{"compound": "Pd8GaBi2", "space_group": "C2/m", "method": "r²SCAN", "imaginary part of the dielectric constant due to interband transitions at 3 eV": 11, "imaginary part of the dielectric constant due to interband transitions at 5 eV": 6.5}
{"compound": "TbCuGe", "space_group": "P63mc, #186", "method": "r²SCAN", "E_f [eV per atom]": -0.78}
{"compound": "CdFe2AsO4", "space_group": "C2/c", "method": "r²SCAN+U", "energy separation to the next valence band of the same spin [eV]": 0.76}
{"compound": "Ga3HfCl7", "space_group": "Cm, #8", "method": "r²SCAN+rVV10 shifted to the HSE06 gap", "direct absorption onset at α = 1 μm⁻¹ [eV]": 3.61, "calculated offset of the absorption onset above the band gap [eV]": 0.10, "direct absorption onset at α = 10 μm⁻¹ [eV]": 3.94, "α at 589 nm (direct transitions only) [per μm]": 0.00, "ideal PCE at 0.5 μm absorber thickness (direct transitions only) [%]": 0.8}
{"compound": "Y3Pd20Ge6", "space_group": "Fm-3m", "method": "r²SCAN", "imaginary part of the dielectric constant due to interband transitions at 0.5 eV": 69, "imaginary part of the dielectric constant due to interband transitions at 0.75 eV": 36, "imaginary part of the dielectric constant due to interband transitions at 1 eV": 37, "imaginary part of the dielectric constant due to interband transitions at 1.25 eV": 36, "imaginary part of the dielectric constant due to interband transitions at 1.5 eV": 27, "imaginary part of the dielectric constant due to interband transitions at 2 eV": 11}
{"compound": "Ca6IrAu", "space_group": "P-31c, #163", "method": "r²SCAN", "σ_abs/V for a small spherical nanoparticle in water at λ = 400–700 nm [μm²/μm³]": 48, "σ_abs/V for a small spherical nanoparticle in water at λ = 700–1350 nm [μm²/μm³]": 6.9}
{"compound": "spinel LiCrGeO4", "space_group": "Imma, #74", "method": "HSE06", "calculated bandgap energy [eV]": 4.50}
{"compound": "CdGeAsP", "space_group": "I212121", "method": "r²SCAN shifted to the HSE06 gap", "zero-frequency electronic refractive index": 3.37, "high-frequency dielectric constant": 11.4, "RI at 589 nm": 4.24, "optical anisotropy Δn in the long-wavelength limit": 0.044, "birefringence at 589 nm": 0.200, "direct absorption onset at α = 1 μm⁻¹ [eV]": 1.25}
{"compound": "La6ZnIn2", "space_group": "P-62m", "method": "r²SCAN", "ħω_p [eV]": 2.24, "RMS Fermi velocity [×10⁵ m/s]": 2.70, "ρ·λ [×10⁻¹⁶ Ω m²]": 29.9, "ωp,min [eV]": 1.64, "maximum plasma frequency [eV]": 3.11, "ρλ along the most favorable axis [×10⁻¹⁶ Ω m²]": 17.2}
{"compound": "Cs5Am2S4ICl8", "space_group": "Immm, #71", "method": "r²SCAN+rVV10", "Bader partial charge averaged over Cs sites [e]": 0.86, "Bader partial charge averaged over Am sites [e]": 1.93, "Bader partial charge averaged over S sites [e]": -0.37, "Bader partial charge averaged over I sites [e]": -0.79, "Bader partial charge averaged over Cl sites [e]": -0.73}
{"compound": "triplite-type Co2(PO4)F", "space_group": "C2/c, #15", "method": "r²SCAN+U", "shortest P–O bond length [Å]": 1.53, "shortest Co–F bond length [Å]": 2.01, "shortest Co–O bond length [Å]": 2.02}
{"compound": "Tl3CuO2", "space_group": "Pnnm, #58", "method": "r²SCAN with spin–orbit coupling", "electronic band gap at the r2SCAN+SOC level [eV]": 0.00}
{"compound": "Ti3V3Pt2", "space_group": "R32, #155", "method": "r²SCAN", "volume [Å³ per atom]": 14.8}
{"compound": "ordered Sc2In0.5Al0.5", "space_group": "P-6m2, #187", "method": "r²SCAN", "shear modulus of elasticity [GPa]": 45.7, "modulus of elasticity [GPa]": 113, "negative ratio of transverse to axial strain": 0.24, "density [g/cm³]": 4.01, "K [GPa]": 72.0, "AU": 0.26}
{"compound": "Au4In3Sn3", "space_group": "Cm, #8", "method": "r²SCAN", "Au 5d PDOS at EF (states/eV/Au atom)": 0.086, "In 5s PDOS at EF (states/eV/In atom)": 0.11, "In 5p PDOS at EF (states/eV/In atom)": 0.26, "Sn 5s PDOS at EF (states/eV/Sn atom)": 0.089, "Sn 5p PDOS at EF (states/eV/Sn atom)": 0.37}
{"compound": "Ca2LaAg2Al7", "space_group": "R-3m, #166", "method": "r²SCAN", "density of states at the Fermi level [per eV per atom]": 0.39}
{"compound": "RbMgScTe3", "space_group": "P21/m, #11", "method": "r²SCAN+rVV10", "volume [Å³ per atom]": 34.5}
{"compound": "C24H30Cd2N2O10", "space_group": "P-1, #2", "method": "r²SCAN+rVV10", "main component Vzz of the EFG tensor at N [×10²¹ V/m²]": -6.92, "nitrogen electric field gradient (EFG) asymmetry parameter": 0.39, "N quadrupolar coupling constant CQ (absolute value) [MHz]": 3.42, "N NQR frequency ν_NQR (highest line) [MHz]": 2.90, "main component Vzz of the EFG tensor at Cd [×10²¹ V/m²]": -5.85, "cadmium electric field gradient (EFG) asymmetry parameter": 0.43}
{"compound": "Mg2Pt3Si2", "space_group": "R3m", "method": "r²SCAN", "shortest Mg–Pt bond length [Å]": 2.52, "shortest Pt–Si bond length [Å]": 2.56}
{"compound": "Sr2Ni3PdAs4", "space_group": "P-4m2, #115", "method": "r²SCAN", "bulk modulus K [GPa]": 100}
{"compound": "LiCd2MoF8", "space_group": "Cmmm", "method": "r²SCAN+U", "average atomic basin volume of lithium from Bader analysis [Å³]": 3.4, "average atomic basin volume of cadmium from Bader analysis [Å³]": 14.3, "average atomic basin volume of molybdenum from Bader analysis [Å³]": 13.0, "average atomic basin volume of fluorine from Bader analysis [Å³]": 15.0}
{"compound": "Ti2Pt2GaSb", "space_group": "I-42d, #122", "method": "r²SCAN", "energy separation ΔE to the next valence band [eV]": 0.00}
{"compound": "LaMoN3", "space_group": "C2/c, #15", "method": "r²SCAN", "elastic stiffness constant C44 [GPa]": 28.7, "elastic stiffness constant C55 [GPa]": 37.6, "elastic stiffness constant C66 [GPa]": 48.6, "elastic stiffness constant C15 [GPa]": 12.8, "elastic stiffness constant C25 [GPa]": 6.7, "elastic stiffness constant C35 [GPa]": 50.6}
{"compound": "Sr3AgSn3", "space_group": "C2/m", "method": "r²SCAN", "average atomic basin volume of strontium from Bader analysis [Å³]": 21.9, "average atomic basin volume of silver from Bader analysis [Å³]": 28.6, "average atomic basin volume of tin from Bader analysis [Å³]": 42.5}